Calculations on LuMn2Ge2 in I4/mmm with DFT (r2SCAN) (remark: doubtful) yield a volume of 16.4 Å3/atom.